{"formula": "CuAu-type InGaAs2", "case": "Si-on-Ga substitution complexed with a Zn-on-Ga substitution, In and Ga in alternate (001) planes (the real alloy is mostly random), charge 0, Cs symmetry, atom: the defect's Si, with 4 As as neighbours", "xc": "r2SCAN", "single-atom (Einstein) wavenumber (stiffest axis, with all other atoms held) [cm-1]": 338, "single-atom (Einstein) wavenumber (middle axis, with all other atoms held) [cm-1]": 320, "single-atom (Einstein) wavenumber (softest axis, with all other atoms held) [cm-1]": 318}
{"formula": "zircon (ZrSiO4)", "case": "interstitial Mo atom, μ_i = μ_i(pure element) for every species", "xc": "HSE06", "remark": "a lower state may be missing; a hybrid suits this metal reservoir poorly; not checked against measurements", "formation energy with Fermi level in mid gap [eV]": 4.46, "most stable charge with Fermi level in mid gap [e]": 2, "formation energy with Fermi level at valence band top (charge +5) [eV]": -9.01, "formation energy with Fermi level at valence band top (charge +4) [eV]": -6.98, "formation energy with Fermi level at valence band top (charge +3) [eV]": -4.89, "formation energy with Fermi level at valence band top (charge +2) [eV]": -2.00}
{"formula": "bixbyite Y2O3", "case": "N-on-O substitution complexed with a vacant Y site, charge -3, C1 symmetry, further mode above the host's phonon bands: the highest of 2, largest on an O with 3 Y as neighbours", "xc": "r2SCAN", "harmonic wavenumber [cm-1]": 651}
{"formula": "α-cristobalite SiO2(101) with 4.9 single silanols per nm²", "case": "surface O atom (bonded to Si, and to Sb of the adsorbate; 0.4 Å below the adsorbate-free surface's top heavy atom) beside the adsorbed product of the step O-Sb(OEt)2* + Te(SiMe3)2 → O-Sb(OEt)(Te(SiMe3))* + SiMe3(OEt) (earlier: Sb(OEt)3 binds at O-H and loses OEt as EtOH), coverage 0.61 per nm²", "xc": "PBEsol ΔSCF on r2SCAN+rVV10 geometries", "remark": "its lab check passed, but had no case like this; the product may have lower forms; less sure, as electrons probably drifted into a level that the hole pulls down", "core-level O 1s binding energy (from the vacuum level of the adsorbate-free surface, calibrated to one measured line) [eV]": 536.80, "core-level O 1s binding-energy shift (relative to the substrate's own line) [eV]": -1.14}
{"formula": "near-interface Zn-O bond in amorphous Al2O3/ZnO(11-20)", "case": "0.1 Å into the ZnO from interface 1, total charge 0, reaction: Zn-O + H2 → Zn-H + H-O", "xc": "HSE06 + transition-state theory with a kT/h prefactor", "remark": "one path at one site in one model; the reactants have a lower arrangement; not checked against measurements", "log10 of the zero-point-corrected forward rate per second (at 125 °C)": 10.6, "log10 of the zero-point-corrected forward rate per second (at 400 °C)": 11.7}
{"formula": "NiCl2* + H* → NiCl* + HCl* on Ni/Si-terminated NiSi(111) with 2.6 H·nm⁻² preadsorbed", "case": "periodic surface cell of 1.16 square nanometres", "xc": "harmonic transition-state theory on r2SCAN+rVV10//rev-vdW-DF2", "remark": "the same calculation in rev-vdW-DF2 missed its lab check on clean surfaces' barriers; the layer rearranges into a higher form than its reference, and a lower one may exist; the barrier may be too low, as DFT didn't follow the whole path", "log10 of the backward rate constant in s⁻¹ (300 °C, per site at unit coverages)": 11.2}
{"formula": "clean InN(10-10) surface", "case": "reaction NH2N(CH3)2(g) → NH2* + N(CH3)2* (dissociative adsorption; NH2 goes to the In atom and N(CH3)2 to the N atom) at two bonded surface atoms (bare In and bare N), 1.61 nm² simulation cell", "xc": "rev-vdW-DF2//r2SCAN+rVV10", "remark": "not checked against measurements; a carrier lies partly on the slab's underside", "adsorption energy before reaction (negative if bound) [eV]": -1.83, "reaction energy (from the separated reactants to the product) [eV]": -2.06}
{"formula": "near-interfacial H_i defect in the SiO2-on-4H-SiC(1-100) structure", "case": "5.6 Å into the 4H-SiC from interface 2, bonded to 1 C at charge +1, bonded to 4 Si at charge -1", "xc": "HSE06", "remark": "one site in one model; this method missed its lab check", "effective correlation energy U (charge 0) [eV]": -1.22}
{"formula": "layered hexagonal (held flat) ZnO with Ca on 25% of the cation sites", "case": "clamped to the wurtzite phase's (0001) plane at -3% biaxial strain, one quasi-random Zn36Ca12O48 cell", "xc": "PBEsol", "remark": "not checked against measurements", "energy relative to the wurtzite film [meV per formula unit]": 259.5}
{"formula": "V_O in a-In-Ga-Mg-O (In:Ga:Mg = 1:1:1)", "xc": "r2SCAN", "remark": "a learned potential made the glass; probably too shallow; leaves out levels buried in the valence band", "standard deviation over sites of the filled Kohn-Sham defect level (charge 0) [eV]": 0.37}
{"formula": "Ni", "sg": "Fm-3m", "case": "step edge parallel to [010] between (100) terraces, obtained from the unreconstructed stepped (301) surface with single-layer steps and 5.2 Å terraces", "xc": "r2SCAN+rVV10 on rescaled PBEsol geometries", "remark": "this method missed its lab check", "step formation energy per period [meV]": 379, "step formation energy per length [meV/Å]": 109.1}
{"formula": "amorphous In-Ga-Zn oxide (In:Ga:Zn = 1:4:1)", "case": "In atom (bonded to 5 O; to 4 O without the defect; 3.30 Å from the defect) at interstitial H (charge +1; as a hydroxyl; nearest metals Ga at 2.4 Å, Ga at 2.6 Å, In at 2.6 Å, Zn at 2.8 Å and In at 3.3 Å)", "xc": "HSE06 on r2SCAN geometries", "remark": "such values missed their lab check, which had only other elements; a learned potential made the glass; includes a lasting rearrangement of the glass", "quadrupole coupling C_Q of ¹¹⁵In [MHz]": -247}
{"formula": "bilayer of GaSe-type GaInTe2 (Te-In-Ga-Te from the bottom) on GaSe-type GaInTe2 (Te-Ga-In-Te from the bottom) in AbbA BccB stacking", "case": "stacking order: bottom → top, anions: uppercase", "xc": "optB86b-vdW", "remark": "not checked against measurements", "electrostatic potential step (vacuum above minus below) [mV]": -35.3, "interlayer shear mode of rigid layers [cm-1]": 12.2, "interlayer breathing mode of rigid layers [cm-1]": 20.8, "mean electrostatic potential at the upper layer's atoms minus the lower's [mV]": -36.5}
{"formula": "amorphous oxide with a metal composition of In:Ga:Zn = 2:3:1", "case": "O atom (bonded to 3 In and 1 Zn; 3.14 Å from the defect) at an O vacancy (charge +2; the missing O was bonded to 4 In; nearest metals In at 2.2 Å, In at 2.4 Å, In at 2.6 Å, Ga at 2.7 Å and In at 2.8 Å)", "xc": "LAK on r2SCAN geometries", "remark": "such values missed their lab check; a learned potential made the glass", "quadrupole coupling C_Q of ¹⁷O [MHz]": -1.69}
{"formula": "C at a Σ3(110) twist GB in bcc W", "case": "area per solute atom of 0.85 nm²", "xc": "RPBE", "remark": "only its sign in r2SCAN was checked against measurements", "Rice-Wang change in the work of separation per solute atom (negative if embrittling) (solute at its most stable site on either fracture surface) [eV]": -0.72}
{"formula": "reaction Ru(C2H5)Cp(CO)2* → Ru(C2H5)Cp(CO)* + CO* on Ru(10-15) precovered with 8.9 CO per nm²", "case": "periodic surface cell of 1.69 square nanometres", "xc": "harmonic transition-state theory on RPBE//rev-vdW-DF2", "remark": "may be too fast, as any rise to the separated fragments isn't counted; the reactant is unbound in this method, so this means little", "log10 of the forward rate constant in s⁻¹ (200 °C)": 8.6, "log10 of the forward rate constant in s⁻¹ (300 °C)": 9.4, "log10 of the forward rate constant in s⁻¹ (400 °C)": 9.9}
{"formula": "P21/c Hf0.75Zr0.25O2 with 6.25% of the cations replaced by Mg, charge-balanced by O vacancies at 3.12% site concentration", "case": "fully relaxed Hf23Zr7Mg2O62 supercell, one special quasi-random structure", "xc": "PBEsol", "remark": "not checked against measurements", "calculated band gap (counting any defect levels) [eV]": 3.65}
{"formula": "near-interface V_Si at SiO2/relaxed Si0.25Ge0.75(001)", "case": "in Si0.25Ge0.75, 2.4 Å off interface 1, site with 2 Ge and 2 Si bonds, E_F − E_VBM(Si0.25Ge0.75) = 0, Si as reservoir", "xc": "HISS", "remark": "one site in one model; not checked against measurements", "formation energy (charge 0) [eV]": 3.54}
{"formula": "Cl-doped InAs (F-43m, 6.25% of As sites substituted, 1.1×10²¹ cm⁻³)", "case": "periodic array of neutral dopants, at the undoped r2SCAN+rVV10 lattice, site symmetry mm2, no spin-orbit coupling", "xc": "LAK on r2SCAN geometries", "remark": "not checked against measurements; the host is distorted throughout the cell; the conduction band edge is ill-defined", "shift on doping of the lowest level into which the conduction band edge splits [eV]": -1.110, "spectral weight of the lowest level into which the conduction band edge splits [%]": 20, "shift on doping of the second-lowest level into which the conduction band edge splits [eV]": 0.383, "spectral weight of the second-lowest level into which the conduction band edge splits [%]": 58}
{"formula": "reactant adduct in the vapor-phase protolysis step Ti(OH)2I2 + H2O → Ti(OH)3I + HI", "case": "singlet spin state", "xc": "PW6B95-D3(BJ)//ωB97X-D3(BJ)", "remark": "not checked against measurements", "enthalpy at 298 K relative to the separated reactants [kJ/mol]": -40.5}
{"formula": "As dangling bond (backed by two Ga and one In) with added OH near the interface of Al2O3 on In0.5Ga0.5As(110)", "case": "0.6 Å beneath interface 1 in In0.5Ga0.5As, upper (110) In0.5Ga0.5As–Al2O3 interface", "xc": "r2SCAN", "remark": "one site in one model; the defect moves or rebonds away from this site; the site was built around H, so may be tight; a lower structure may be missing; the passivant doesn't stay bonded at the defect; its depth differs with its charge; not checked against measurements", "binding energy (positive if bound) relative to a free OH radical (charge -1 before and after) [eV]": 3.44, "binding energy (positive if bound) relative to a free OH radical (Fermi level at the VBM of In0.5Ga0.5As) [eV]": 3.51, "binding energy (positive if bound) relative to a free OH radical (Fermi level at mid-gap of In0.5Ga0.5As) [eV]": 3.60, "binding energy (positive if bound) relative to a free OH radical (Fermi level at the CBM of In0.5Ga0.5As) [eV]": 3.70}
{"formula": "O on N's site with added H near the interface of Si3N4 on the polar faces of GaN", "case": "at a depth of 3.9 Å in GaN, measured from interface 1 between its Ga face (0001) and Si3N4", "xc": "HSE06", "remark": "one site in one model; shallow levels aren't counted", "stable charge with the Fermi level at the VBM of GaN [e]": 2, "stable charge with the Fermi level at the CBM of GaN [e]": 0.00}
{"formula": "interstitial O2 molecule in InGaZnO4 (amorphous)", "xc": "r2SCAN", "remark": "a learned potential made the glass; not checked against measurements; it may sooner change its charge at most sites; a lower hop is often missed; one hop doesn't show how mobile it is; the sites that gave a value needn't be typical", "standard deviation over sites beside voids of the lowest single-hop barrier (charge 0, O2 moves to another place) [eV]": 0.80}
{"formula": "LiNbO3-type LiTaO3", "case": "interstitial Ag atom, best-case growth conditions for incorporation, μ_Ag = 0 eV with the elemental standard state as zero", "xc": "r2SCAN with HSE06 band edges", "remark": "a lower state may be missing; the guest may have taken a host atom's site; not checked against measurements", "formation energy with Fermi level at valence band top (charge +3) [eV]": -4.08, "formation energy with Fermi level at valence band top (charge +2) [eV]": -2.44, "formation energy with Fermi level at valence band top (charge +1) [eV]": -0.62, "formation energy with Fermi level in mid gap [eV]": 2.10}
{"formula": "HfSiO4", "sg": "I41/amd", "case": "Ti-on-Hf substitution, charge -2, spin 1, about Cs symmetry, nucleus: Hf with 8 O at 2.06 to 2.36 Å, 3.51 Å from the atom with the most spin", "xc": "DD-PBE0 on HSE06 geometries", "remark": "hardly checked against measurements for such a metal; the isotropic part lacks core polarization", "isotropic ¹⁷⁷Hf hyperfine coupling a [MHz]": 4.67, "axial ¹⁷⁷Hf hyperfine coupling b (A∥ = a + 2b) [MHz]": -0.12}
{"formula": "gaseous InH3(CO)", "case": "name: carbonyltrihydridoindium", "xc": "G0W0@ωB97X-D3(BJ)//ωB97X-D3(BJ)", "remark": "not checked against measurements", "binding energy of occupied level 2 (counted from the highest, with levels of like energy grouped) [eV]": 13.5, "binding energy of occupied level 3 (counted from the highest, with levels of like energy grouped) [eV]": 16.2, "binding energy of occupied level 4 (counted from the highest, with levels of like energy grouped) [eV]": 17.9, "binding energy of occupied level 5 (counted from the highest, with levels of like energy grouped) [eV]": 20.7, "binding energy of occupied level 6 (counted from the highest, with levels of like energy grouped) [eV]": 24.2, "binding energy of occupied level 7 (counted from the highest, with levels of like energy grouped) [eV]": 36.9}
{"formula": "Mo(110)/w-Al0.67Sc0.33N(0001)/Mo(110) capacitor in short circuit", "case": "8 cation planes thick, ordered alloy with zigzag chains of the rarer cation, bcc Mo strained to fit the film, abrupt single-domain model, with Pt in place of the metal of the electrode's first plane at its top interface, polarized toward the top interface", "xc": "r2SCAN+rVV10", "remark": "not checked against measurements; an electrode reconstructed", "out-of-plane polarization in the film's middle as a share of the bulk's [%]": 103}
{"formula": "clean (10-10) surface of AlN", "case": "Si atom (in H2ISi; bonded to 2 H and I, and to N of the surface) of reacted SiH2I2 (split into H2ISi (on Al and N) and I (on Al)), coverage = 1.08/nm2", "xc": "PBEsol ΔSCF on r2SCAN+rVV10 geometries", "remark": "its lab check passed, but had no case like this; other products may be lower", "core-level Si 2p3/2 binding energy (from the vacuum level of the adsorbate-free surface, calibrated to one measured line) [eV]": 106.30}
{"formula": "an O vacancy with added NH near the interface of amorphous Al2O3 on amorphous InGaZnO4", "case": "1.5 Å into the amorphous InGaZnO4 from interface 1", "xc": "HISS", "remark": "one site in one model; shallow levels aren't counted; the passivant doesn't stay bonded at the defect; includes a wider rearrangement of the stack; a more oxidized form may be more stable", "stable charge with the Fermi level at the VBM of amorphous InGaZnO4 [e]": 6}
{"formula": "monoclinic (P21/c) ZrO2 with Ba on 3.12% of the cation sites and Ta on 6.25% of the cation sites", "case": "stress-free, one quasi-random Zr29Ta2BaO64 cell", "xc": "r2SCAN", "remark": "not checked against measurements", "energy relative to the polar Pca21 phase [meV per formula unit]": -41.4}
{"formula": "sapphire (Al2O3)", "case": "Cl-on-O substitution complexed with a Ge-on-Al substitution, charge +1, spin 1/2, about C1 symmetry, nucleus: O with 3 Al at 1.86 to 1.97 Å and 1 Ge at 2.21 Å, 2.21 Å from the atom with the most spin", "xc": "r2SCAN on HSE06 geometries", "remark": "this charge is never the stable one; the sign means little, as η is near 1", "quadrupole coupling eQVzz/h of ¹⁷O [MHz]": -1.95}
{"formula": "Cl loss from SiH3Cl* to give SiH3* and Cl* on the Si-terminated (10-12) facet of NbSi2 already carrying 16.3 F adatoms per nm²", "case": "periodic surface cell of 1.53 square nanometres", "xc": "r2SCAN+rVV10//rev-vdW-DF2", "remark": "the same calculation in rev-vdW-DF2 missed its lab check on clean surfaces' barriers; the surface itself rearranges; an adsorbed state may be short-lived; it may split as it lands; the layer has a lower arrangement that the search missed; the barrier may be too high, as the path starts above the reactants' lowest state; the saddle has no imaginary mode on a rigid slab; the layer rearranges into a higher form than its reference, and a lower one may exist; may include a further rebuilding of the surface", "activation barrier from the adsorbed reactant [eV]": 3.47}